Compound  Method  Remark  Result
interface of MgTe0.0625Se0.9375 with ZnTe0.6875Se0.3125 (substrate: MgTe0.0625Se0.9375(001))  HSE06 with spin–orbit coupling  -  CBO (second layer relative to the first layer) -0.046 eV; VBO (first layer relative to the second layer) -1.315 eV; calculated E<sub>g</sub>(first layer) 3.214 eV; calculated E<sub>g</sub>(second layer) 1.853 eV
I-42d AgInSe2(110) on P-4m2 InGaAs2(112) [zincblende (110)], fit 2  hybrid DFT (HSE06)  not checked against measurements  VBO (film relative to the substrate) -0.58 eV; CBO (film relative to the substrate) -0.28 eV
CoAl(111) [Pm-3m] contact to BN(0001) [P6<sub>3</sub>/mmc]  r2SCAN+rVV10 with HSE06 band edges  this method failed a lab check: a barrier's change between two metals on one substrate  electron Schottky barrier 2.85 eV; hole Schottky barrier 2.67 eV
ScPt(110) [Pm-3m]/CrSb(10-10) [P6<sub>3</sub>/mmc]  r2SCAN+rVV10  -  work of separation 2.13 J/m²; closest atomic contact across the interface 2.65 angstrom; contact potential difference Φ(film) − Φ(substrate) -1.30 eV
Pca21 Bi2MoO6(100) on F-43m ZnS(100)  r2SCAN+rVV10 with HSE06 band edges  -  VBO (film relative to the substrate) -1.21 eV; CBO (film relative to the substrate) -1.57 eV
Ga(001) [Cmce] contact to SrO(100) [Fm-3m]  r2SCAN+rVV10 with HSE06 band edges  this method failed a lab check: a barrier's change between two metals on one substrate  electron Schottky barrier 1.39 eV; hole Schottky barrier 3.38 eV
Dy/AlSb(001) Schottky junction  DFT (r2SCAN)  -  interfacial energy per unit area (γ<sub>int</sub>) -2.22 J/m²
MoTe2 on ZrNCl  HSE06 with r2SCAN's spin-orbit shift  -  calculated E<sub>g</sub>(bottom layer) 2.881 eV; calculated E<sub>g</sub>(top layer) 1.367 eV
Fm-3m Pd(111) on P63/mmc Na3As(0001)  r2SCAN+rVV10  -  closest atomic contact across the interface 2.38 angstrom; interfacial dipole shift 3.38 eV
interface of In<sub>0.125</sub>Al<sub>0.625</sub>Ga<sub>0.25</sub>As<sub>0.4375</sub>P<sub>0.5625</sub> with GaP<sub>0.125</sub>As<sub>0.875</sub> (substrate: AlAs(001))  HSE06 with spin–orbit coupling  -  CBO (second layer relative to the first layer) -0.014 eV; VBO (first layer relative to the second layer) -0.535 eV; calculated E<sub>g</sub>(first layer) 1.914 eV; calculated E<sub>g</sub>(second layer) 1.365 eV
P6/mmm TaB2(10-11) on F-43m GaP(110)  r2SCAN+rVV10  this method failed a lab check: work of separation  work of separation 1.44 J/m²
Sb(0001)/orthorhombic perovskite-structured NaTaO<sub>3</sub>(010)  r2SCAN+rVV10  -  separation between the metal and substrate slabs 2.49 angstrom
HoTl(110) [Pm-3m] contact to ZnAl<sub>2</sub>Se<sub>4</sub>(100) [I-4]  r2SCAN+rVV10 with HSE06 band edges  this method failed a lab check: a barrier's change between two metals on one substrate; 4f levels left out  electron Schottky barrier 1.21 eV; hole Schottky barrier 2.02 eV
SiGe(110) [F-43m] covered by BN(0001) [P6<sub>3</sub>/mmc]  r2SCAN+rVV10 with HSE06 band edges  -  VBO (film relative to the substrate) -2.23 eV; CBO (film relative to the substrate) 2.28 eV
Cu(001)/Ti-terminated 211 MAX-structured Ti<sub>2</sub>AlN(0001)  r2SCAN+rVV10  -  work of separation 4.54 J/m²; W<sub>adh</sub> (upper limit 2 × metal surface energy) 4.04 J/m²; contact angle (CA) 0 degrees; separation between the metal and substrate slabs 2.12 angstrom
Si<sub>3</sub>N<sub>4</sub>(0001) [P6<sub>3</sub>/m]/SnSe<sub>2</sub>(0001) [P-3m1]  r2SCAN+rVV10  -  work of separation 0.99 J/m²; closest atomic contact across the interface 1.93 angstrom; interfacial dipole shift 0.07 eV